compound & space group & case & functional & result \\
\hline
MgCu2Ag & Pmmn & - & PBEsol & volume 14.2 A^3/atom \\
AuBaSn & Imm2 & - & r2SCAN & net magnetization 0.00 μB/atom \\
ATS-type BPO4 with Ge and a proton & - & - & our DFT code (rVV10) & magnitude of the NH3 adsorption energy 148 kJ mol⁻¹; magnitude of the H2O adsorption energy 78.4 kJ mol⁻¹; magnitude of the PH3 adsorption energy 68.5 kJ mol⁻¹; PLD 5.2 Å \\
B4Ru5Y2 & Fmmm & (010) surface & PBE & PBE Ea for dissociative adsorption of N2(g) 0.00 eV; PBE dissociation barrier of adsorbed N2 1.01 eV; ETS (N2 dissociation, PBE) -0.58 eV; non-dissociative adsorption energy of N2 calculated with the PBE functional -1.59 eV; PBE dissociative adsorption energy of N2 with fragments on adjacent sites -2.06 eV \\
K2O2Pd & Immm & - & HSE06 & computed Eg 3.35 eV \\
Zr-first Sc3Si5-on-Si stack (plane 1 Ga occupancy 1/3, N_dop = 3 × 10²⁰ cm⁻³) & - & - & our DFT code (LDA) & n-type SBH -0.0152 eV; W_sep 2.86 J/m2; depth of EF in the slab's own bands 0.015 eV; log10 of the p-type specific contact resistivity -8.55 Ω cm² \\
F–Si–(μ-O)–Si(NH)–F dimer configuration with −1% applied strain & - & - & VASP (PBE, half hole) & ΔBE(O 1s) -0.65 eV; Si 2p chemical shift for the left atom 1.99 eV \\
HNb8P8S8 & Cmmm & no spin & r2SCAN & volume 16.2 A^3/atom \\
CuLaTe2 & P21/c & - & HSE06 & computed direct gap Eg^dir 1.27 eV \\
AuCaPb & F-43m & - & r2SCAN & net magnetization 0.00 μB/atom \\
BaPt2 & P6/mmm & (11-20) surface & r2SCAN+rVV10 & surface energy 1.41 J/m2 \\
Ag2LaSi2 & I4/mmm & (112) surface & PBE & work function φ 4.04 eV \\
BaInLuO4 & Pnma & - & r2SCAN+rVV10 & E_form -2.94 eV atom⁻¹ \\
Cs3Mg(PH2)2(PO4) & P21 & - & r2SCAN & net magnetization 0.00 μB/atom \\
Si:Ga (N_Ga = 10^17.5 cm⁻³, T_growth = 720 °C) & - & - & VASP (PBEsol with hybrid band edges) & log10 of the hole concentration in cm⁻³ 17.44; thermal ionisation energy of the acceptor 0.0431 eV \\
BaCaH4 & Pmc21 & - & rev-vdW-DF2 & E_form -0.59 eV atom⁻¹ \\